DFT-PBEsol run on Al2InBaGe (Imm2) finished: phonon-limited resistivity at 300 K = 31.7 μΩ cm